Relaxed structures from a DFT study of interstitial O near the interface of amorphous Al2O3 on amorphous In3GaZn2O8

They can include metastable forms and reference structures, such as a clean host or a free molecule. Learned potentials proposed many of the starting structures, and made any amorphous part.

A periodic cell (Al104Ga20In60O317Zn40, charge -1, net moment 1 μB), relaxed in HSE06:
541
Lattice="11 11 0 -11 11 0 0 0 26.1985" pbc="T T T"
O -3.459 9.473 0.236
O 7.539 9.461 0.245
O 0.333 10.071 0.204
O 0.331 21.051 0.213
In -2.761 3.526 0.393
In -2.764 14.534 0.406
O -5.469 7.186 0.604
O 5.522 7.183 0.6
In 2.579 3.75 0.655
In 2.572 14.755 0.653
Zn -4.065 11.235 0.796
Zn 6.938 11.224 0.809
Zn -7.406 11.337 0.767
Zn 3.591 11.349 0.774
O -1.746 5.166 1.015
Ga -5.261 5.303 1.038
O -1.77 16.179 1.037
Ga -5.27 16.299 1.046
In 3.462 7.475 1.101
O 1.312 7.716 1.13
In -1.616 9.102 1.076
O -5.019 14.191 1.141
O 5.987 14.193 1.123
In 3.462 18.458 1.1
O 1.308 18.701 1.146
In -1.621 20.078 1.09
O 3.858 5.229 1.412
In 0.107 6.011 1.414
O 3.867 16.221 1.403
In 0.098 16.999 1.453
Zn 0.052 2.407 1.621
Zn 0.055 13.443 1.63
O -1.822 2.26 1.706
O -7.743 9.669 1.737
O 3.26 9.681 1.749
O -1.816 13.273 1.718
O -7.717 13.039 1.899
O 3.279 13.047 1.915
Zn -9.681 9.689 1.978
Zn 1.325 9.727 1.955
O 1.044 3.972 2.272
O 1.041 15.006 2.298
O -1.536 7.493 2.386
O -5.138 11.124 2.414
O 5.849 11.14 2.418
O -1.527 18.486 2.416
O -2.141 10.51 2.571
O 8.849 10.5 2.575
O -10.139 11.782 2.582
O 0.856 11.816 2.583
O -4.457 5.666 2.73
Zn -2.522 5.724 2.717
O -4.487 16.676 2.746
Zn -2.548 16.749 2.739
In -5.661 13.115 2.778
In 5.353 13.134 2.762
O -7.072 7.248 3.149
O 3.904 7.269 3.158
Zn 4.112 5.166 3.416
Zn 4.097 16.167 3.418
Zn -2.134 2.703 3.541
Ga -0.678 11.098 3.509
Ga 10.32 11.072 3.511
Ga -8.656 12.548 3.472
Ga 2.332 12.572 3.494
O 0.566 6.502 3.601
O 0.245 9.449 3.628
In -6.73 9.467 3.554
In 4.226 9.453 3.599
Zn -2.133 13.722 3.551
O 0.565 17.517 3.642
O 0.229 20.427 3.665
O -3.849 12.967 3.945
O -1.565 4.489 4.019
O 7.15 12.964 3.951
O -1.569 15.507 4.037
Ga -0.809 7.733 4.098
O -4.866 8.939 4.189
O 6.106 8.947 4.187
In -3.745 10.71 4.156
In 7.232 10.711 4.159
O -7.408 11.407 4.244
O -6.286 14.501 4.171
O 4.727 14.507 4.155
Ga -0.823 18.727 4.159
In 0.64 4.438 4.313
Zn 2.307 7.099 4.307
O 3.5 11.362 4.29
Zn 2.322 18.116 4.305
In 0.628 15.47 4.369
In -4.59 6.899 4.549
O -0.982 1.465 4.614
In 6.388 6.917 4.581
O -0.976 12.487 4.625
O 2.661 5.266 4.833
O 2.659 16.278 4.845
O 1.756 2.584 4.878
O 1.746 13.602 4.91
O -2.481 7.138 4.968
O -2.512 18.156 4.975
O 2.915 8.7 5.242
O -8.06 8.761 5.152
Zn 1.154 9.486 5.401
Zn 1.141 20.423 5.449
O -2.187 10.185 5.586
O 8.761 10.17 5.608
In -4.701 13.893 5.617
In 6.282 13.895 5.614
O -4.166 5.004 5.671
O -4.195 16.001 5.662
O -0.203 8.104 5.874
Zn -6.67 11.522 6.03
O -4.649 11.505 5.995
Zn 4.3 11.544 6.047
O 6.312 11.513 5.994
O -0.236 19.079 5.959
In -2.063 4.974 6.052
In -2.085 16.002 6.059
In 3.102 3.886 6.228
O -5.856 6.936 6.226
O 0.088 4.875 6.28
O 5.183 7.006 6.309
In 3.073 14.94 6.278
O 0.065 15.911 6.347
Zn 1.134 1.6 6.514
In -1.86 12.061 6.494
In 9.123 12.053 6.48
Zn 1.143 12.612 6.554
O -6.491 13.398 6.61
O 4.477 13.436 6.609
O -2.913 2.962 6.74
In -2.162 8.406 6.802
O -2.896 13.958 6.751
O -9.849 10.686 6.862
O 1.116 10.672 6.87
In -2.206 19.425 6.869
In -7.087 8.304 7.047
Zn 0.33 6.59 7.071
In 3.852 8.287 7.151
Zn -5.164 5.49 7.308
Zn -5.152 16.497 7.318
Zn 0.247 17.589 7.322
O -0.433 2.064 7.472
O -1.695 6.423 7.627
O -6.679 10.304 7.587
O 4.281 10.333 7.598
O -0.417 13.004 7.556
O -1.857 17.427 7.615
O 2.111 2.814 7.75
O 1.88 18.907 7.698
O 2.091 13.86 7.784
O 1.694 7.799 7.861
O -3.863 8.737 7.933
O 4.126 4.724 8.037
In -4.573 10.765 8.009
In 6.402 10.758 8.015
O 7.171 8.787 8.142
O 4.134 15.748 8.091
Ga 0.864 9.499 8.236
Ga 0.941 20.502 8.23
O -2.66 11.566 8.4
O 8.328 11.583 8.38
In -7.009 13.506 8.693
In 3.988 13.534 8.707
O -0.892 9.181 8.804
In 7.768 13.765 8.847
O -0.832 20.261 8.804
O -4.206 4.831 8.909
O -5.055 12.706 8.944
O 5.937 12.726 8.907
In -3.231 13.788 8.866
O -4.227 15.761 8.898
In 0.351 3.004 9.098
In 0.328 14.079 9.121
Zn -2.388 5.587 9.244
O -6.626 7.991 9.177
O 4.179 8.099 9.237
Zn -2.48 16.622 9.27
O 0.425 17.792 9.488
Zn 2.333 18.422 9.63
O -1.588 3.837 9.707
O -1.591 14.878 9.743
Zn 2.218 7.539 9.811
In -4.473 8.106 9.826
O -9.177 9.597 9.861
O 1.715 9.717 9.86
In -7.047 10.053 9.854
In 3.874 10.117 9.861
O -7.717 12.007 9.941
In 4.708 5.23 9.995
O 3.211 12.084 9.98
In 6.645 8.248 10.143
In 9.344 11.034 10.1
In 4.769 16.197 10.061
O -4.935 10.124 10.175
O 5.981 10.272 10.224
In -1.765 11.086 10.184
O -0.09 1.301 10.309
Ga -0.912 8.077 10.343
Ga -0.784 18.997 10.302
O 1.764 3.787 10.382
O -2.552 7.195 10.403
O -0.218 12.401 10.437
O -2.496 18.215 10.434
O 1.752 14.764 10.454
O 0.455 6.933 10.616
Zn -9.452 11.419 10.661
Zn 1.446 11.5 10.682
O 4.583 14.25 10.694
O -6.45 14.268 10.693
Zn 5.986 12.503 10.891
O 7.997 12.624 10.862
Zn -5.068 12.694 10.938
O -3.049 12.685 10.91
O 5.865 6.526 11.015
O 3.102 6.315 11.054
O -5.059 6.504 11.136
O 3.095 17.351 11.057
O -1.206 9.525 11.535
O -1.07 20.504 11.501
Ga 2.972 13.789 11.569
Ga -8.073 13.852 11.565
O -0.177 17.713 11.668
In 1.348 5.352 11.837
In -1.809 2.942 11.87
In -1.673 13.863 11.897
O -7.27 9.525 12.024
O 3.698 9.522 12.019
In 1.392 16.282 11.956
Zn -3.182 6.422 12.165
In 4.465 7.46 12.24
Zn -2.199 17.241 12.202
In -6.562 7.47 12.295
O 2.094 12.336 12.329
O -8.892 12.359 12.29
O -0.186 3.98 12.421
O -3.054 4.551 12.619
O 6.259 8.585 12.577
O -0.109 14.897 12.617
O -5.628 12.195 12.694
O 5.338 12.231 12.684
O -2.847 15.524 12.702
O -4.797 8.503 12.758
Zn -5.454 10.306 12.763
Zn 5.481 10.337 12.777
O 2.854 4.152 12.854
O 2.944 15.122 12.853
O -0.954 1.414 13.307
Ga -1.091 8.976 13.317
Ga -0.993 19.989 13.288
O -0.945 12.337 13.372
O -2.314 7.587 13.517
Ga 0.862 1.454 13.595
O -2.215 18.617 13.572
In -8.502 9.446 13.691
In 2.463 9.409 13.662
Ga 0.877 12.427 13.661
O 0.61 8.378 13.752
O 0.67 19.397 13.857
O 0.822 5.683 13.981
O 3.453 7.504 13.99
O 3.418 18.522 14.041
Al -0.065 4.209 14.143
Ga -5.073 12.99 14.221
Ga 5.909 13.044 14.194
O -5.321 14.849 14.195
O 0.957 16.607 14.189
Al -3.47 4.207 14.297
O 5.692 14.88 14.275
Al -3.526 15.185 14.279
Al 0.023 15.162 14.335
Zn 3.856 4.475 14.355
O 7.721 13.4 14.439
Zn 3.852 15.447 14.417
In 7.121 8.463 14.5
O -3.278 13.408 14.508
In -3.876 8.512 14.616
O 1.381 10.918 14.583
O -9.599 10.984 14.568
O 0.942 2.896 14.737
O 6.345 10.396 14.655
O -4.634 10.467 14.689
O 9.469 9.957 14.812
O 1.004 13.81 14.848
O -1.578 9.919 14.853
Al 0.724 7.077 14.954
Al 0.779 18.08 15.036
O -1.562 4.473 15.053
In 9.162 12.074 15.2
In -1.822 12.074 15.265
O -1.425 15.403 15.345
O -3.716 5.689 15.377
O -3.667 16.627 15.397
O 3.08 9.334 15.73
Al 3.656 7.596 15.834
O -7.907 9.393 15.756
O 4.07 5.741 15.904
O -0.801 7.238 15.886
Al -7.342 7.635 15.886
O 5.652 7.644 15.906
O 5.279 12.549 15.921
O -5.741 12.565 15.945
O 4.062 16.765 15.926
O -0.768 18.238 15.932
Al -2.031 5.95 15.969
O -5.37 7.674 15.97
Al -2.01 16.97 16.064
O 1.931 6.842 16.184
O 3.017 3.514 16.286
Al -1.233 8.947 16.325
Al -9.164 10.534 16.276
Al 1.851 10.488 16.274
Al 6.165 11.029 16.264
Al -4.836 11.059 16.312
O 3.056 14.517 16.323
O 1.959 17.907 16.302
Al -1.221 19.963 16.278
Al -5.223 5.844 16.413
Al 5.785 5.835 16.399
Al 1.223 2.642 16.491
O -2.923 8.471 16.645
O 8.091 8.45 16.577
Al 1.284 13.611 16.617
O -0.609 2.063 16.68
Al 2.389 5.174 16.703
Al 2.408 16.19 16.718
O -3.159 11.402 16.808
O 7.836 11.392 16.774
O -0.571 13.026 16.769
O 0.304 9.697 16.94
O 2.122 12.095 16.892
O -8.952 12.152 16.902
O 0.298 20.73 16.936
Al 4.578 13.842 16.966
Al -6.457 13.861 16.966
O 0.656 4.305 17.054
O 0.705 15.325 17.059
O -5.262 15.172 17.234
O 5.752 15.17 17.239
Al -1.202 14.626 17.292
Al -1.221 3.57 17.399
O 5.51 9.821 17.372
O -5.492 9.853 17.415
Al -4.467 8.271 17.509
Al 6.562 8.266 17.459
O -2.104 5.153 17.551
O -2.097 16.208 17.666
O -2.941 13.907 17.796
O 8.045 13.88 17.834
O 3.862 7.721 17.856
O -7.12 7.762 17.893
O -4.375 6.404 17.981
O -4.382 17.411 17.957
Al -3.727 4.453 18.128
Al -3.734 15.453 18.131
O 2.607 10.22 18.234
O -8.407 10.277 18.232
Al 4.106 9.375 18.328
Al 7.917 12.219 18.332
Al -3.075 12.26 18.345
Al -6.914 9.42 18.35
O 2.545 5.302 18.456
O -6.797 13.041 18.466
O 4.233 13.009 18.46
O 2.57 16.309 18.474
Al 0.843 9.614 18.674
Al -8.46 12.149 18.727
Al 2.567 12.104 18.716
O 1.46 13.572 18.746
Al 0.832 20.637 18.674
O 1.429 2.583 18.843
Al 2.701 17.978 18.947
Al 2.708 6.961 18.952
Al 1.095 4.378 19.082
O -0.766 14.518 19.138
Al 1.098 15.387 19.059
O -0.805 3.499 19.191
O 1.32 7.991 19.159
O 6.819 8.554 19.224
O -4.526 11.647 19.169
O 6.477 11.605 19.165
O 1.331 19.028 19.175
O -4.194 8.553 19.262
O -0.844 9.108 19.28
O -0.849 20.113 19.274
O -1.671 11.904 19.363
O 9.328 11.895 19.359
O 0.055 16.787 19.448
O 0.029 5.762 19.45
O 0.797 11.22 19.528
Al -0.109 12.868 19.471
Al -0.117 1.863 19.552
O -10.223 11.219 19.575
Al -3.801 6.823 19.703
Al -3.798 17.826 19.687
O -3.511 4.757 19.882
Al -0.346 7.449 19.908
O -3.532 15.76 19.88
Al -1.566 16.064 19.884
Al -0.344 18.463 19.907
Al -1.576 5.053 19.953
O -2.087 6.823 20.031
Al -5.928 12.574 19.977
Al 5.084 12.552 19.974
O -2.086 17.831 20.021
O -6.482 9.398 20.145
O 4.527 9.374 20.128
Al -4.637 10.024 20.287
Al 6.373 10.006 20.274
Al -1.532 10.376 20.254
Al 9.476 10.371 20.261
O -7.658 11.915 20.412
O 3.347 11.894 20.406
O 3.416 6.8 20.556
O 3.42 17.809 20.553
O 1.815 4.342 20.917
O -5.081 6.417 20.885
O 5.916 6.422 20.868
O 1.825 15.323 20.89
O -5.106 13.866 20.981
O 5.901 13.855 20.974
O -3.041 10.236 21.058
O 7.962 10.225 21.058
O 0.447 12.924 21.224
O 0.422 1.917 21.292
Al -6.192 7.797 21.299
Al 4.812 7.793 21.292
Al -4.874 15.667 21.32
Al 6.118 15.66 21.328
Al 0.945 11.215 21.431
O -5.441 11.4 21.384
O 5.562 11.385 21.382
O 2.059 9.842 21.536
Al -7.221 10.516 21.479
Al 3.782 10.491 21.476
Al -10.065 11.204 21.474
O -1.179 4.653 21.634
O 0.134 7.447 21.622
O -8.934 9.848 21.561
O -1.187 15.665 21.591
Al 2.922 16.514 21.628
O 0.125 18.463 21.623
Al 2.922 5.523 21.656
O -0.597 10.437 21.723
O 10.392 10.423 21.745
O -4.855 8.824 21.966
O 6.15 8.816 21.954
Al 1.348 3.121 22.095
Al 1.343 14.116 22.074
O 4.337 4.597 22.22
O 4.34 15.594 22.209
Al -4.504 12.709 22.31
Al 6.493 12.7 22.306
Al 1.675 8.178 22.386
Al 1.677 19.169 22.389
Al 0.088 5.776 22.524
Al 0.074 16.777 22.487
O -7.403 8.28 22.589
O 3.604 8.302 22.575
Al -3.468 9.612 22.648
Al 7.531 9.601 22.645
O -2.848 13.323 22.694
O 8.149 13.311 22.697
O -3.842 4.868 22.838
O 1.864 6.332 22.812
O -3.842 15.877 22.834
O 1.851 17.31 22.783
Al -2.198 4.12 22.982
O -8.268 13.43 23.017
O 2.73 13.438 23.008
Al -2.187 15.145 22.965
O 0.613 4.068 23.341
O -7.042 10.938 23.287
O 3.956 10.936 23.282
O 0.589 15.053 23.319
Al -0.568 10.033 23.418
O -10.01 11.423 23.439
O 0.99 11.44 23.416
Al -0.581 21.001 23.435
O -2.045 8.935 23.457
Al -6.88 14.409 23.515
Al 4.118 14.413 23.512
O -2.058 19.913 23.466
O -4.001 11.106 23.556
O 7.003 11.1 23.556
O -5.438 13.399 23.691
O 5.558 13.392 23.686
O -1.232 16.9 23.73
O -1.221 5.916 23.751
O 0.716 8.831 23.853
Al -8.379 11.868 23.878
Al 2.621 11.874 23.865
O 0.713 19.81 23.863
O -6.028 6.449 24.089
O 4.97 6.459 24.075
Al -4.479 5.782 24.236
Al -6.898 7.912 24.218
Al 4.103 7.923 24.208
Al -4.49 16.773 24.236
Al -5.613 10.817 24.335
Al 5.385 10.816 24.333
Al 8.529 12.52 24.26
Al -2.457 12.556 24.264
Al -1.79 7.412 24.399
Al -1.796 18.389 24.405
O -1.675 3.37 24.602
O -1.187 11.348 24.558
O 9.805 11.323 24.566
O -1.68 14.381 24.603
O -3.485 7.147 24.82
O -5.661 9.115 24.811
O 5.35 9.114 24.801
O -3.488 18.125 24.835
Al 0.059 3.824 24.973
Al 0.057 14.834 24.962
O 2.782 8.063 25.345
O -7.012 14.392 25.298
O 3.988 14.39 25.295
Al 0.509 0.585 25.361
Al 0.511 11.606 25.358
O 2.775 19.037 25.352
O -8.674 11.604 25.55
O 2.328 11.615 25.54
O -4.411 4.651 25.592
Al 0.98 8.42 25.617
O -3.556 12.803 25.647
O 7.439 12.793 25.642
Al -5.337 13.584 25.593
Al 5.658 13.57 25.587
O -4.435 15.636 25.59
Al 0.974 19.399 25.628
O -0.779 7.797 25.781
Al -4.496 8.227 25.811
Al 6.503 8.22 25.811
O -5.832 11.765 25.823
O 5.163 11.76 25.823
O -0.786 18.777 25.786
O 0.425 2.304 25.858
O 0.43 13.32 25.861
O 1.009 4.919 25.976
O 0.998 15.924 25.98
